First-principles data

We ran ωB97M-V/SMD//B3LYP-D4 with no outer waters on the water-solvated [WO(O₂)₂(H₂O)₂] complex (distorted pentagonal bipyramidal, singlet, ligand bound by 4 O; ligand, in any protonation state: peroxide) and found that its highest occupied MO energy is -9.865 eV, its ε_LUMO (orbital may be diffuse) is 0.447 eV, its continuum solvation free energy ΔG_solv is -189.1 kJ mol⁻¹ and its molecular dipole moment is 13.81 D.

We ran ωB97M-V/SMD//B3LYP-D4 with no outer waters on aqueous [Co(C3H5O3)(H2O)5]⁺ (octahedral, quartet, ligand bound by 1 carboxyl O, protonated at alcohol O; ligand, in any protonation state: L-lactate) and found that its highest occupied MO energy is -10.090 eV, its ε_LUMO (orbital may be diffuse) is 0.459 eV, its continuum solvation free energy ΔG_solv is -388.0 kJ mol⁻¹ and its magnitude of the dipole moment with the center of mass as origin is 17.50 D.

When [Cd(H₂O)₇]²⁺ dissolved in water (capped trigonal prismatic, singlet) is calculated with ωB97M-V/SMD//B3LYP-D4 with no outer waters, the highest occupied MO energy is -11.826 eV, the ε_LUMO (orbital may be diffuse) is 0.205 eV, the continuum solvation free energy ΔG_solv is -905.4 kJ mol⁻¹ and the magnitude of the dipole moment with the center of mass as origin is 5.00 D.

We ran ωB97M-V/SMD//B3LYP-D4 with no outer waters on the water-solvated [Hf(CH₃O₃S)(OH)₃(H₂O)₂] complex (distorted octahedral, singlet, ligand bound by 1 sulfuryl O; ligand, in any protonation state: methanesulfonate) and found that its highest occupied MO energy is -10.797 eV, its ε_LUMO (orbital may be diffuse) is 0.627 eV, its continuum solvation free energy ΔG_solv is -159.1 kJ mol⁻¹ and its molecular dipole moment is 7.38 D.

We ran ωB97M-V/SMD//B3LYP-D4 with no outer waters on [AsCl₄]⁻(aq) (distorted seesaw, singlet) and found that its highest occupied MO energy is -8.857 eV, its ε_LUMO (orbital may be diffuse) is 0.314 eV, its continuum solvation free energy ΔG_solv is -189.2 kJ mol⁻¹ and its magnitude of the dipole moment with the center of mass as origin is 0.71 D.

We ran ωB97M-V/SMD//B3LYP-D4 with no outer waters on aqueous [NbOF2(OH)3]²⁻ (octahedral, singlet) and found that its highest occupied MO energy is -9.987 eV, its ε_LUMO (orbital may be diffuse) is 0.928 eV, its continuum solvation free energy ΔG_solv is -894.9 kJ mol⁻¹ and its magnitude of the dipole moment with the center of mass as origin is 4.93 D.

We ran ωB97M-V/SMD//B3LYP-D4 with no outer waters on the water-solvated [SnF₂(OH)₂(H₂O)₂] complex (S = 0 state in an octahedral environment) and found that its highest occupied MO energy is -11.124 eV, its ε_LUMO (orbital may be diffuse) is 0.122 eV, its continuum solvation free energy ΔG_solv is -186.8 kJ mol⁻¹ and its molecular dipole moment is 14.44 D.

We ran ωB97M-V/SMD//B3LYP-D4 with no outer waters on aqueous-phase [Cu(H₂PO₄)(H₂O)₅]+ (octahedral, doublet, ligand bound by 1 phosphoryl O, protonated at phosphoryl O ×2; ligand, in any protonation state: phosphate) and found that its highest occupied MO energy is -10.858 eV, its ε_LUMO (orbital may be diffuse) is -0.844 eV, its continuum solvation free energy ΔG_solv is -379.0 kJ mol⁻¹ and its magnitude of the dipole moment with the center of mass as origin is 14.89 D.

We ran ωB97M-V/SMD//B3LYP-D4 with no outer waters on the water-solvated [Cu(C₂H₇NO)(OH)] complex (linear, singlet, ligand bound by 1 amine N, protonated at alcohol O; ligand, in any protonation state: ethanolamine) and found that its highest occupied MO energy is -8.800 eV, its ε_LUMO (orbital may be diffuse) is 0.841 eV, its continuum solvation free energy ΔG_solv is -103.9 kJ mol⁻¹ and its molecular dipole moment is 8.94 D.

When C₄H₅NO₄(2−) (solvent: water) (singlet; ligand, in any protonation state: iminodiacetate) is calculated with ωB97M-V/SMD//B3LYP-D4 with no outer waters, the highest occupied MO energy is -8.408 eV, the ε_LUMO (orbital may be diffuse) is 1.135 eV, the continuum solvation free energy ΔG_solv is -835.2 kJ mol⁻¹ and the magnitude of the dipole moment with the center of mass as origin is 6.01 D.

We ran ωB97M-V/SMD//B3LYP-D4 with no outer waters on the water-solvated [VO₂Cl(H₂O)₃] complex (distorted octahedral, S = 0) and found that its highest occupied MO energy is -10.284 eV, its ε_LUMO (orbital may be diffuse) is -0.135 eV, its continuum solvation free energy ΔG_solv is -169.4 kJ mol⁻¹ and its molecular dipole moment is 13.92 D.

We ran ωB97M-V/SMD//B3LYP-D4 with no outer waters on aqueous [In(C3H2O4)2(H2O)2]⁻ (octahedral, singlet, ligand bound by 4 carboxyl O; ligand, in any protonation state: malonate) (remark: a structure keeps a stray imaginary mode) and found that its highest occupied MO energy is -9.954 eV, its ε_LUMO (orbital may be diffuse) is 0.391 eV, its continuum solvation free energy ΔG_solv is -405.0 kJ mol⁻¹ and its magnitude of the dipole moment with the center of mass as origin is 16.89 D.

When aqueous-phase [Pt(C₆H₅N₃)(OH)(H₂O)₂]+ (square planar, singlet, ligand bound by 1 ring N, protonated at ring N; ligand, in any protonation state: benzotriazole) is calculated with ωB97M-V/SMD//B3LYP-D4 with no outer waters, the highest occupied MO energy is -9.180 eV, the ε_LUMO (orbital may be diffuse) is 0.091 eV, the continuum solvation free energy ΔG_solv is -294.4 kJ mol⁻¹ and the magnitude of the dipole moment with the center of mass as origin is 8.83 D.

We ran ωB97M-V/SMD//B3LYP-D4 with no outer waters on aqueous-phase [Te(OH)₃(H₂O)₂]+ (dist. sq. pyramidal, mult. = 1) and found that its highest occupied MO energy is -11.152 eV, its ε_LUMO (orbital may be diffuse) is 0.274 eV, its continuum solvation free energy ΔG_solv is -355.8 kJ mol⁻¹ and its magnitude of the dipole moment with the center of mass as origin is 6.87 D.

We ran ωB97M-V/SMD//B3LYP-D4 with no outer waters on the GeCl₄(OH)₂²⁻ ion in water solution (S = 0 state in an octahedral environment) and found that its highest occupied MO energy is -9.245 eV, its ε_LUMO (orbital may be diffuse) is 0.429 eV, its continuum solvation free energy ΔG_solv is -731.4 kJ mol⁻¹ and its magnitude of the dipole moment with the center of mass as origin is 0.96 D.

We ran ωB97M-V/SMD//B3LYP-D4 with no outer waters on [RuO(NH₃)(H₂O)₄]²⁺ dissolved in water (triplet state, octahedral geometry) and found that its highest occupied MO energy is -9.771 eV, its ε_LUMO (orbital may be diffuse) is -0.730 eV, its continuum solvation free energy ΔG_solv is -1019.5 kJ mol⁻¹ and its magnitude of the dipole moment with the center of mass as origin is 14.15 D.

We ran ωB97M-V/SMD//B3LYP-D4 with no outer waters on [ZnCl₂(OH)(H₂O)]⁻(aq) (tetrahedral geometry, singlet state) and found that its highest occupied MO energy is -9.810 eV, its ε_LUMO (orbital may be diffuse) is 0.878 eV, its continuum solvation free energy ΔG_solv is -282.9 kJ mol⁻¹ and its magnitude of the dipole moment with the center of mass as origin is 8.08 D.

When aqueous [Co(C2H3N3)(H2O)5]³⁺ (octahedral, singlet, ligand bound by 1 ring N, protonated at ring N; ligand, in any protonation state: 1,2,4-triazole) is calculated with ωB97M-V/SMD//B3LYP-D4 with no outer waters, the highest occupied MO energy is -11.183 eV, the ε_LUMO (orbital may be diffuse) is -1.415 eV, the continuum solvation free energy ΔG_solv is -1816.7 kJ mol⁻¹ and the magnitude of the dipole moment with the center of mass as origin is 5.00 D.

When the water-solvated [Zr(C₄H₃O₆)(OH)(H₂O)₃] complex (pentagonal bipyramidal, singlet, ligand bound by 1 alcohol O and 2 carboxyl O, protonated at alcohol O; ligand, in any protonation state: L-tartrate) is calculated with ωB97M-V/SMD//B3LYP-D4 with no outer waters, the highest occupied MO energy is -9.599 eV, the ε_LUMO (orbital may be diffuse) is 0.563 eV, the continuum solvation free energy ΔG_solv is -274.3 kJ mol⁻¹ and the molecular dipole moment is 24.17 D.

When C₄H₈NO₄⁺ dissolved in water (singlet, protonated at amine N and carboxyl O ×2; ligand, in any protonation state: L-aspartate) is calculated with ωB97M-V/SMD//B3LYP-D4 with no outer waters, the highest occupied MO energy is -11.082 eV, the ε_LUMO (orbital may be diffuse) is 0.761 eV, the continuum solvation free energy ΔG_solv is -328.2 kJ mol⁻¹ and the magnitude of the dipole moment with the center of mass as origin is 8.13 D.

When aqueous [HfCl(OH)3(H2O)2] (distorted octahedral, singlet) is calculated with ωB97M-V/SMD//B3LYP-D4 with no outer waters, the highest occupied MO energy is -10.347 eV, the ε_LUMO (orbital may be diffuse) is 0.560 eV, the continuum solvation free energy ΔG_solv is -182.9 kJ mol⁻¹ and the molecular dipole moment is 14.76 D.

We ran ωB97M-V/SMD//B3LYP-D4 with no outer waters on [Co(NO₃)(H₂O)₅]²⁺ dissolved in water (octahedral, singlet, ligand bound by 1 O; ligand, in any protonation state: nitrate) and found that its highest occupied MO energy is -11.414 eV, its ε_LUMO (orbital may be diffuse) is -1.457 eV, its continuum solvation free energy ΔG_solv is -1039.5 kJ mol⁻¹ and its magnitude of the dipole moment with the center of mass as origin is 18.71 D.

When the ZnCl₄²⁻ ion in water solution (tetrahedral geometry, singlet state) is calculated with ωB97M-V/SMD//B3LYP-D4 with no outer waters, the highest occupied MO energy is -9.579 eV, the ε_LUMO (orbital may be diffuse) is 1.013 eV, the continuum solvation free energy ΔG_solv is -703.6 kJ mol⁻¹ and the magnitude of the dipole moment with the center of mass as origin is 0.01 D.

When aqueous-phase [Fe(C₄H₄O₆)(H₂O)₄]+ (octahedral, sextet, ligand bound by 1 alcohol O and 1 carboxyl O, protonated at alcohol O and carboxyl O; ligand, in any protonation state: L-tartrate) is calculated with ωB97M-V/SMD//B3LYP-D4 with no outer waters, the highest occupied MO energy is -10.208 eV, the ε_LUMO (orbital may be diffuse) is -1.356 eV, the continuum solvation free energy ΔG_solv is -419.2 kJ mol⁻¹ and the magnitude of the dipole moment with the center of mass as origin is 20.61 D.